Computed values

Ni$_{8}$Pt$_{3}$Ga (Cm, #8) by r2SCAN -> resistivity times mean free path along worst axis 15.0 ×10⁻¹⁶ Ω m², spin polarisation of current 46 %
GdNiAl$_{4}$ (Cmcm, #63), Gd-155 Moessbauer spectrometry by r2SCAN -> isomer shift against a source in SmPd3 (Gd) 0.50 mm/s, quadrupole coupling (Gd) 4.44 mm/s, field gradient Vzz (Gd) 10.1 ×10²¹ V/m², field gradient's asymmetry (Gd) 0.23
Y$_{2}$Ru$_{4}$Ge$_{3}$P (P4mm, #99) by r2SCAN -> shear modulus 77.9 GPa, Young's modulus 199 GPa, Poisson ratio 0.28, density 8.08 g/cm³, hydrostatic bulk modulus 152 GPa, universal anisotropy index 0.18
Ni$_{3}$PtSe$_{8}$ (R$\bar{3}$m, #166) by r2SCAN+rVV10 -> states at the Fermi level per eV per atom of its element (Ni 3d) 0.35, states at the Fermi level per eV per atom of its element (Pt 5d) 0.062, states at the Fermi level per eV per atom of its element (Se 4p) 0.28